SnGe3F8 in C2
functional: SevenNet-0 (machine-learned potential)
transverse speed of sound in a polycrystal: 1.235 km/s
elastic Debye temperature: 156.9 K

Sr2TiRuO6 in P4/mmm, tetragonal, Ba-for-Sr substitution, 1 in 8
functional: PET-OMAD-S (machine-learned potential)
substitution energy: 0.26 eV

HfNbSe4 in P2/m, monoclinic, two-dimensional structure, 2 layers
functional: PBE+D3(BJ)
theoretical band gap: 0.00 eV

BaTiNi2Sb2 in R3m, rhombohedral
functional: PBEsol
lattice constant a: 4.258 Å
lattice constant c: 25.14 Å
density: 6.892 g/cm³
mean distance to the nearest neighbour: 2.553 Å
shortest distance between two atoms: 2.264 Å

LiCo6P4 in P-6m2, hexagonal
functional: PBE
volume: 11.2 Å³ per atom

Ta2Se5 in Pmmn, orthorhombic, two-dimensional structure, 1 layer
functional: PBE
remark: doubtful: it includes the strain energy of another functional's geometry
energy of formation: -0.46 eV per atom

wurtzite zinc oxide, N-for-O substitution, 25% N
functional: r2SCAN
remark: doubtful
net spin moment of the cell: 0.300 μB
largest spin moment on one atom: 0.213 μB

NaLi2Sc3N3Cl3(010) surface in Cm, monoclinic, 10.0 Å film
functional: PBEsol
theoretical band gap: 2.46 eV